DFT results

DFT (LDA) predicts that GaTaO4 (P3121) has a ΔE_f of -2.59 eV per atom.